Relaxed structures from a DFT study of H on N's site at the threading edge (a-type) dislocation in AlN (P63mc)

They can include metastable forms and reference structures, such as a clean host or a free molecule. Learned potentials proposed many of the starting structures, and made any amorphous part.

The defect in the dipole's cell (Al340HN339, charge -1, net moment 1 μB), relaxed in r2SCAN:
680
Lattice="26.4386 0 -0.0002 1.6211 26.9622 -0.0001 0 0 9.9566" pbc="T T T"
Al 23.586 19.119 0.005
Al 24.172 21.687 0.006
Al 19.927 21.927 0.048
Al 20.88 19.114 0.074
N 8.99 9.06 1.824
N 22.217 16.227 1.824
N 22.167 0.136 1.904
N 18.899 0.184 1.902
N 25.474 0.252 1.899
N 2.363 0.43 1.899
N 15.571 0.383 1.901
N 5.68 0.604 1.9
N 12.252 0.581 1.9
N 8.966 0.678 1.901
N 20.556 2.817 1.898
N 23.785 2.824 1.899
N 0.621 2.933 1.899
N 17.313 2.904 1.9
N 3.939 3.105 1.9
N 14.008 3.088 1.902
N 7.301 3.312 1.903
N 10.652 3.308 1.904
N 19.002 5.524 1.896
N 22.176 5.481 1.894
N 25.36 5.519 1.896
N 2.147 5.643 1.901
N 15.799 5.645 1.901
N 5.446 5.859 1.908
N 12.513 5.865 1.909
N 8.982 6.252 1.935
N 20.659 8.198 1.886
N 23.719 8.188 1.886
N 17.62 8.297 1.886
N 26.772 8.271 1.887
N 3.338 8.453 1.884
N 14.635 8.477 1.883
N 6.217 8.741 1.86
N 11.764 8.755 1.859
N 22.196 10.895 1.876
N 25.182 10.938 1.878
N 19.219 10.975 1.877
N 1.693 11.108 1.88
N 16.284 11.159 1.879
N 4.597 11.359 1.876
N 13.381 11.384 1.873
N 7.492 11.613 1.861
N 10.486 11.62 1.86
N 20.728 13.634 1.864
N 23.682 13.598 1.866
N 17.822 13.848 1.874
N 26.607 13.761 1.874
N 3.071 14.01 1.879
N 14.907 14.052 1.875
N 5.996 14.226 1.874
N 11.981 14.242 1.872
N 8.988 14.305 1.871
N 25.109 16.384 1.858
N 19.351 16.528 1.864
N 1.55 16.669 1.88
N 16.43 16.728 1.871
N 4.488 16.87 1.879
N 13.486 16.897 1.875
N 7.479 16.976 1.878
N 10.492 16.985 1.877
N 23.6 18.973 1.902
N 20.985 19.19 1.918
N 26.393 19.313 1.866
N 18.035 19.386 1.854
N 2.901 19.507 1.88
N 15.059 19.55 1.874
N 5.921 19.629 1.883
N 8.977 19.678 1.883
N 12.032 19.651 1.88
N 19.948 21.971 1.864
N 16.825 22.141 1.879
N 27.444 22.054 1.892
N 4.207 22.219 1.891
N 7.38 22.317 1.89
N 10.535 22.339 1.889
N 13.681 22.279 1.886
N 22.141 24.384 1.912
N 25.527 24.52 1.897
N 2.427 24.727 1.898
N 18.728 24.656 1.9
N 15.427 24.843 1.894
N 5.71 24.891 1.896
N 8.954 24.98 1.896
N 12.181 24.965 1.895
N 24.151 21.794 1.972
Al 18.383 21.167 2.449
Al 22.166 1.947 2.477
Al 18.922 1.992 2.477
Al 25.441 2.048 2.478
Al 2.312 2.218 2.479
Al 15.626 2.173 2.479
Al 5.649 2.403 2.479
Al 12.299 2.381 2.479
Al 8.976 2.488 2.479
Al 20.579 4.616 2.479
Al 23.772 4.623 2.48
Al 0.558 4.724 2.481
Al 17.376 4.702 2.48
Al 3.834 4.89 2.484
Al 14.118 4.877 2.484
Al 7.197 5.099 2.504
Al 10.763 5.097 2.504
Al 19.107 7.322 2.482
Al 22.185 7.278 2.482
Al 25.272 7.316 2.483
Al 1.903 7.433 2.486
Al 16.058 7.44 2.485
Al 4.907 7.622 2.489
Al 13.07 7.631 2.487
Al 7.738 7.927 2.494
Al 10.249 7.936 2.495
Al 20.685 9.991 2.48
Al 23.7 9.979 2.48
Al 17.697 10.096 2.48
Al 26.706 10.066 2.482
Al 3.227 10.249 2.482
Al 14.755 10.28 2.479
Al 6.129 10.516 2.478
Al 11.856 10.531 2.477
Al 8.992 10.758 2.476
Al 22.195 12.676 2.474
Al 25.183 12.72 2.478
Al 19.222 12.764 2.475
Al 1.687 12.901 2.48
Al 16.304 12.963 2.475
Al 4.596 13.147 2.479
Al 13.39 13.175 2.476
Al 7.51 13.364 2.481
Al 10.473 13.371 2.48
Al 20.713 15.406 2.467
Al 23.693 15.361 2.471
Al 26.619 15.544 2.475
Al 17.832 15.653 2.471
Al 3.076 15.804 2.48
Al 14.913 15.849 2.474
Al 6.009 16.001 2.481
Al 11.971 16.018 2.478
Al 8.989 16.075 2.48
Al 22.206 17.939 2.451
Al 25.089 18.147 2.463
Al 19.434 18.345 2.472
Al 1.484 18.466 2.478
Al 16.508 18.529 2.468
Al 4.442 18.655 2.479
Al 13.524 18.685 2.474
Al 7.461 18.758 2.479
Al 10.5 18.767 2.478
Al 22.79 20.523 2.548
Al 25.923 21.054 2.469
Al 2.659 21.281 2.472
Al 15.225 21.336 2.467
Al 5.82 21.411 2.475
Al 12.096 21.437 2.473
Al 8.964 21.463 2.475
Al 20.345 23.639 2.463
Al 23.883 23.603 2.467
Al 27.251 23.828 2.471
Al 17.033 23.915 2.463
Al 4.107 24.001 2.474
Al 7.352 24.105 2.475
Al 10.565 24.128 2.474
Al 13.778 24.065 2.471
Al 22.141 26.222 2.471
Al 25.465 26.322 2.471
Al 18.813 26.427 2.476
Al 2.358 26.512 2.476
Al 15.495 26.632 2.474
Al 5.675 26.681 2.476
Al 8.957 26.777 2.475
Al 12.213 26.761 2.475
N 7.706 7.84 4.346
N 10.279 7.843 4.347
N 8.992 10.728 4.333
N 20.697 15.367 4.349
N 22.161 17.915 4.299
N 25.108 18.107 4.328
N 19.369 18.258 4.344
N 18.918 2.015 4.39
N 22.169 1.971 4.389
N 25.446 2.078 4.388
N 2.315 2.25 4.389
N 15.624 2.198 4.391
N 5.654 2.432 4.393
N 12.292 2.41 4.394
N 8.975 2.513 4.394
N 20.581 4.628 4.384
N 23.774 4.638 4.384
N 0.557 4.744 4.385
N 17.379 4.716 4.386
N 3.83 4.913 4.39
N 14.121 4.896 4.391
N 7.213 5.133 4.397
N 10.745 5.13 4.398
N 19.112 7.317 4.375
N 22.186 7.277 4.376
N 25.269 7.315 4.376
N 1.891 7.427 4.374
N 16.072 7.428 4.374
N 4.877 7.598 4.367
N 13.102 7.604 4.367
N 20.683 9.977 4.369
N 23.703 9.968 4.369
N 17.691 10.076 4.369
N 26.711 10.051 4.37
N 3.234 10.229 4.37
N 14.75 10.256 4.369
N 6.134 10.488 4.359
N 11.851 10.5 4.358
N 19.207 12.736 4.362
N 22.194 12.656 4.361
N 25.194 12.702 4.363
N 1.706 12.877 4.368
N 16.286 12.934 4.366
N 4.612 13.124 4.367
N 13.374 13.15 4.364
N 7.519 13.342 4.356
N 10.464 13.349 4.355
N 23.693 15.341 4.352
N 26.638 15.516 4.361
N 17.809 15.611 4.36
N 3.091 15.782 4.368
N 14.896 15.824 4.364
N 6.019 15.984 4.366
N 11.96 16.001 4.364
N 8.988 16.061 4.364
N 1.488 18.445 4.368
N 16.484 18.504 4.361
N 4.445 18.644 4.372
N 13.512 18.672 4.368
N 7.461 18.751 4.372
N 10.495 18.76 4.37
N 25.948 21.065 4.385
N 18.288 21.153 4.353
N 2.661 21.287 4.384
N 15.206 21.337 4.375
N 5.819 21.417 4.381
N 12.09 21.441 4.377
N 8.962 21.469 4.379
N 23.898 23.645 4.39
N 20.377 23.673 4.384
N 17.025 23.946 4.383
N 27.253 23.858 4.39
N 4.108 24.024 4.386
N 7.352 24.123 4.384
N 10.563 24.144 4.383
N 13.774 24.085 4.383
N 22.142 26.252 4.395
N 25.472 26.362 4.39
N 2.362 26.547 4.388
N 18.816 26.45 4.392
N 5.679 26.71 4.389
N 15.489 26.663 4.389
N 8.958 26.801 4.388
N 12.21 26.786 4.388
N 22.888 20.596 4.507
Al 5.433 5.867 4.944
Al 12.53 5.87 4.943
Al 8.987 6.306 4.865
Al 8.991 9.001 4.946
Al 23.573 18.877 4.902
Al 20.901 19.158 4.885
Al 24.243 21.841 4.917
Al 18.894 0.199 4.964
Al 22.164 0.156 4.962
Al 25.475 0.281 4.966
Al 15.576 0.394 4.966
Al 2.363 0.458 4.966
Al 5.682 0.626 4.965
Al 12.255 0.599 4.964
Al 8.969 0.694 4.963
Al 20.554 2.83 4.965
Al 23.785 2.842 4.965
Al 17.313 2.92 4.964
Al 0.62 2.957 4.965
Al 3.938 3.131 4.963
Al 14.012 3.106 4.963
Al 7.302 3.337 4.957
Al 10.654 3.33 4.957
Al 19.007 5.529 4.964
Al 22.176 5.489 4.965
Al 25.356 5.53 4.964
Al 2.137 5.655 4.961
Al 15.81 5.652 4.96
Al 20.659 8.194 4.968
Al 23.718 8.185 4.968
Al 17.624 8.288 4.968
Al 26.769 8.267 4.969
Al 3.331 8.44 4.969
Al 14.643 8.46 4.968
Al 6.221 8.707 4.96
Al 11.761 8.719 4.959
Al 22.195 10.885 4.968
Al 25.186 10.929 4.97
Al 19.212 10.96 4.968
Al 1.702 11.092 4.97
Al 16.276 11.14 4.966
Al 4.609 11.338 4.967
Al 13.371 11.362 4.965
Al 7.504 11.585 4.965
Al 10.477 11.592 4.965
Al 20.718 13.617 4.967
Al 23.682 13.588 4.968
Al 26.619 13.743 4.969
Al 17.808 13.825 4.962
Al 3.086 13.99 4.968
Al 14.895 14.032 4.964
Al 6.01 14.207 4.969
Al 11.97 14.224 4.966
Al 8.99 14.29 4.967
Al 22.195 16.231 4.975
Al 25.114 16.362 4.971
Al 19.335 16.493 4.959
Al 1.557 16.649 4.967
Al 16.425 16.712 4.96
Al 4.495 16.854 4.971
Al 13.481 16.883 4.966
Al 7.482 16.966 4.97
Al 10.491 16.975 4.968
Al 26.366 19.288 4.977
Al 18.038 19.377 4.958
Al 2.889 19.496 4.974
Al 15.063 19.542 4.965
Al 5.917 19.624 4.972
Al 12.035 19.647 4.968
Al 8.977 19.676 4.97
Al 19.949 21.879 4.98
Al 27.445 22.066 4.971
Al 4.202 22.229 4.97
Al 16.83 22.15 4.965
Al 7.379 22.326 4.969
Al 10.538 22.345 4.967
Al 13.687 22.285 4.966
Al 22.128 24.403 4.961
Al 18.751 24.637 4.968
Al 25.523 24.56 4.972
Al 2.422 24.753 4.968
Al 5.71 24.911 4.967
Al 15.437 24.858 4.963
Al 8.957 24.995 4.966
Al 12.186 24.978 4.965
Al 22.578 20.535 6.67
N 6.217 8.741 6.838
N 11.764 8.755 6.838
N 8.99 9.06 6.802
N 7.492 11.613 6.839
N 10.486 11.621 6.839
N 20.731 13.645 6.847
N 23.68 13.606 6.845
N 8.989 14.305 6.85
N 22.218 16.268 6.841
N 25.108 16.4 6.845
N 19.36 16.546 6.846
N 16.434 16.731 6.848
N 23.61 18.973 6.754
N 21.018 19.219 6.768
N 18.051 19.394 6.84
N 24.107 21.791 6.832
N 20.012 21.952 6.817
N 22.167 0.136 6.88
N 18.901 0.182 6.882
N 25.471 0.248 6.88
N 2.362 0.429 6.877
N 15.572 0.379 6.879
N 5.68 0.604 6.878
N 12.253 0.58 6.879
N 8.966 0.677 6.88
N 20.556 2.817 6.877
N 23.785 2.824 6.877
N 0.62 2.932 6.878
N 17.314 2.903 6.879
N 3.939 3.105 6.879
N 14.009 3.087 6.88
N 7.301 3.312 6.882
N 10.652 3.308 6.882
N 19.002 5.524 6.875
N 22.176 5.482 6.873
N 25.36 5.52 6.875
N 2.147 5.643 6.879
N 15.799 5.645 6.88
N 5.445 5.859 6.887
N 12.514 5.865 6.888
N 8.982 6.252 6.914
N 20.659 8.199 6.865
N 23.719 8.189 6.865
N 17.621 8.298 6.865
N 26.772 8.273 6.866
N 3.337 8.453 6.862
N 14.635 8.478 6.862
N 22.197 10.898 6.855
N 25.181 10.941 6.857
N 19.221 10.979 6.857
N 1.692 11.109 6.859
N 16.285 11.161 6.858
N 4.597 11.359 6.854
N 13.381 11.385 6.852
N 26.605 13.766 6.854
N 17.825 13.854 6.853
N 3.071 14.011 6.857
N 14.908 14.053 6.853
N 5.996 14.226 6.853
N 11.982 14.243 6.85
N 1.551 16.669 6.855
N 4.487 16.87 6.857
N 13.488 16.898 6.853
N 7.479 16.977 6.857
N 10.493 16.985 6.855
N 26.386 19.314 6.855
N 2.897 19.506 6.859
N 15.066 19.55 6.853
N 5.92 19.628 6.861
N 8.977 19.678 6.861
N 12.035 19.651 6.859
N 27.424 22.048 6.869
N 16.843 22.141 6.862
N 4.201 22.217 6.869
N 7.378 22.317 6.869
N 10.536 22.338 6.867
N 13.686 22.278 6.866
N 22.14 24.384 6.888
N 25.516 24.51 6.89
N 18.736 24.644 6.879
N 2.424 24.724 6.875
N 15.429 24.841 6.872
N 5.709 24.889 6.874
N 8.954 24.98 6.874
N 12.181 24.964 6.873
Al 17.839 15.663 7.446
Al 22.23 18.015 7.449
Al 19.481 18.379 7.419
Al 16.52 18.53 7.443
Al 25.875 21.052 7.444
Al 18.413 21.172 7.421
Al 2.647 21.28 7.45
Al 15.234 21.335 7.445
Al 20.36 23.636 7.432
Al 17.036 23.916 7.443
Al 13.78 24.065 7.449
Al 22.166 1.945 7.455
Al 18.922 1.99 7.456
Al 25.439 2.046 7.457
Al 2.312 2.217 7.458
Al 15.627 2.171 7.457
Al 5.649 2.403 7.457
Al 12.299 2.381 7.457
Al 8.976 2.488 7.457
Al 20.579 4.616 7.458
Al 23.772 4.623 7.458
Al 0.558 4.724 7.46
Al 17.377 4.702 7.459
Al 3.834 4.89 7.463
Al 14.118 4.876 7.462
Al 7.197 5.098 7.482
Al 10.763 5.096 7.482
Al 19.107 7.322 7.461
Al 22.185 7.279 7.46
Al 25.271 7.316 7.462
Al 1.903 7.433 7.465
Al 16.058 7.441 7.463
Al 4.907 7.622 7.467
Al 13.071 7.631 7.466
Al 7.738 7.927 7.472
Al 10.249 7.936 7.474
Al 20.686 9.993 7.459
Al 23.7 9.981 7.459
Al 17.698 10.098 7.459
Al 26.705 10.067 7.461
Al 3.226 10.25 7.461
Al 14.756 10.281 7.458
Al 6.129 10.516 7.456
Al 11.856 10.531 7.455
Al 8.992 10.758 7.454
Al 22.196 12.681 7.455
Al 25.181 12.725 7.457
Al 19.224 12.77 7.455
Al 1.686 12.904 7.458
Al 16.306 12.966 7.453
Al 4.596 13.148 7.458
Al 13.391 13.175 7.454
Al 7.51 13.364 7.459
Al 10.473 13.371 7.458
Al 20.717 15.422 7.451
Al 23.693 15.372 7.452
Al 26.617 15.553 7.457
Al 3.075 15.805 7.457
Al 14.917 15.85 7.451
Al 6.009 16.001 7.46
Al 11.972 16.019 7.456
Al 8.989 16.075 7.459
Al 25.06 18.176 7.456
Al 1.479 18.465 7.456
Al 4.439 18.655 7.458
Al 13.529 18.685 7.452
Al 7.461 18.758 7.457
Al 10.502 18.767 7.456
Al 5.817 21.411 7.453
Al 12.099 21.437 7.451
Al 8.964 21.463 7.454
Al 23.858 23.56 7.456
Al 27.248 23.822 7.452
Al 4.105 23.999 7.452
Al 7.351 24.105 7.453
Al 10.565 24.128 7.453
Al 22.144 26.219 7.451
Al 25.458 26.315 7.456
Al 18.816 26.421 7.452
Al 2.356 26.509 7.455
Al 15.496 26.63 7.452
Al 5.674 26.68 7.454
Al 8.957 26.777 7.454
Al 12.213 26.761 7.453
N 4.876 7.599 9.345
N 13.102 7.604 9.346
N 7.706 7.84 9.325
N 10.279 7.843 9.325
N 20.685 9.981 9.347
N 23.702 9.972 9.348
N 17.693 10.08 9.347
N 26.71 10.055 9.348
N 3.232 10.23 9.348
N 14.75 10.257 9.347
N 6.133 10.488 9.337
N 11.852 10.5 9.336
N 8.992 10.728 9.311
N 19.214 12.749 9.34
N 22.196 12.667 9.339
N 25.189 12.711 9.342
N 1.701 12.882 9.346
N 16.289 12.936 9.344
N 4.611 13.124 9.345
N 13.375 13.15 9.342
N 7.519 13.342 9.334
N 10.464 13.349 9.333
N 20.712 15.404 9.327
N 23.692 15.364 9.325
N 26.628 15.532 9.341
N 17.811 15.617 9.336
N 3.089 15.782 9.347
N 14.897 15.823 9.342
N 6.018 15.984 9.344
N 11.96 16 9.342
N 8.988 16.061 9.342
N 22.208 18.055 9.317
N 25.058 18.155 9.329
N 19.396 18.284 9.318
N 1.487 18.441 9.345
N 16.485 18.502 9.335
N 13.513 18.671 9.345
N 7.461 18.751 9.35
N 10.496 18.76 9.348
N 18.316 21.156 9.334
N 18.92 2.013 9.368
N 22.169 1.966 9.368
N 25.442 2.072 9.366
N 2.315 2.249 9.367
N 15.625 2.199 9.368
N 5.654 2.432 9.372
N 12.293 2.41 9.372
N 8.975 2.513 9.372
N 20.581 4.628 9.363
N 23.773 4.637 9.363
N 0.556 4.742 9.364
N 17.38 4.716 9.365
N 3.83 4.913 9.368
N 14.122 4.896 9.369
N 7.213 5.133 9.375
N 10.745 5.13 9.376
N 19.113 7.318 9.354
N 22.186 7.278 9.354
N 25.268 7.316 9.354
N 1.89 7.427 9.352
N 16.073 7.43 9.352
N 4.445 18.643 9.35
H 20.965 20.696 9.445
N 25.967 21.077 9.36
N 2.667 21.286 9.361
N 15.213 21.335 9.351
N 5.821 21.417 9.359
N 12.093 21.441 9.355
N 8.963 21.469 9.357
N 23.872 23.553 9.388
N 20.372 23.674 9.361
N 17.027 23.945 9.362
N 27.258 23.857 9.367
N 4.109 24.024 9.365
N 7.353 24.123 9.363
N 10.563 24.144 9.361
N 13.775 24.084 9.361
N 22.146 26.239 9.375
N 25.462 26.34 9.37
N 2.362 26.545 9.366
N 18.816 26.452 9.367
N 5.679 26.71 9.367
N 15.49 26.662 9.367
N 8.958 26.801 9.367
N 12.21 26.785 9.366
Al 8.987 6.306 9.843
Al 22.163 0.149 9.942
Al 18.896 0.196 9.941
Al 25.47 0.271 9.942
Al 15.576 0.395 9.944
Al 2.362 0.458 9.944
Al 5.682 0.627 9.943
Al 12.256 0.599 9.942
Al 8.969 0.694 9.942
Al 20.555 2.828 9.943
Al 23.784 2.84 9.943
Al 17.314 2.919 9.942
Al 0.619 2.954 9.943
Al 3.938 3.131 9.941
Al 14.012 3.106 9.941
Al 7.302 3.337 9.935
Al 10.654 3.33 9.935
Al 19.007 5.53 9.942
Al 22.176 5.489 9.944
Al 25.355 5.53 9.943
Al 2.136 5.655 9.939
Al 15.811 5.652 9.938
Al 5.433 5.867 9.922
Al 12.53 5.87 9.922
Al 20.66 8.196 9.946
Al 23.717 8.188 9.946
Al 17.625 8.29 9.946
Al 26.768 8.269 9.947
Al 3.331 8.441 9.947
Al 14.643 8.461 9.946
Al 6.221 8.707 9.938
Al 11.761 8.719 9.938
Al 8.991 9.001 9.924
Al 22.195 10.893 9.946
Al 25.184 10.935 9.948
Al 19.215 10.968 9.945
Al 1.701 11.095 9.948
Al 16.276 11.141 9.944
Al 4.609 11.338 9.946
Al 13.371 11.362 9.944
Al 7.504 11.585 9.943
Al 10.477 11.592 9.943
Al 20.726 13.64 9.942
Al 23.68 13.606 9.946
Al 17.809 13.828 9.94
Al 26.615 13.754 9.946
Al 3.085 13.991 9.947
Al 14.895 14.032 9.942
Al 6.009 14.207 9.947
Al 11.97 14.223 9.945
Al 8.99 14.29 9.945
Al 22.214 16.295 9.924
Al 25.102 16.398 9.94
Al 19.332 16.503 9.932
Al 1.555 16.65 9.947
Al 16.423 16.711 9.939
Al 4.494 16.854 9.949
Al 13.48 16.883 9.944
Al 7.482 16.966 9.948
Al 10.491 16.975 9.946
Al 26.369 19.298 9.938
Al 18.03 19.376 9.928
Al 15.064 19.541 9.942
Al 5.917 19.624 9.95
Al 12.035 19.646 9.946
Al 8.977 19.676 9.948
Al 16.838 22.147 9.94
Al 27.451 22.068 9.944
Al 4.205 22.229 9.947
Al 7.38 22.326 9.947
Al 10.54 22.345 9.945
Al 13.691 22.283 9.943
Al 22.128 24.383 9.944
Al 25.511 24.521 9.939
Al 18.746 24.645 9.948
Al 2.422 24.753 9.946
Al 5.71 24.911 9.945
Al 15.437 24.857 9.943
Al 8.958 24.995 9.944
Al 12.186 24.978 9.943
Al 2.888 19.496 9.95
